Compound & Symmetry & System & Method & Remark & Mean phonon thermal conductivity κ$_{ph}$ at 300 K calculated using r2SCAN with a Hubbard U correction [W m-1 K-1] & Smallest principal value of the lattice thermal conductivity tensor at 300 K from the Boltzmann transport equation with r²SCAN+U [W m-1 K-1] & κ$_L$,max/κ$_L$,min at 300 K from the r²SCAN+U phonon BTE \\
\hline
monoclinic RbCrV$_2$O$_7$ & P2$_1$/c & temperature: 300 & Boltzmann equation in r²SCAN+U & without scattering by spins & 1.58 & 1.38 & 1.37 \\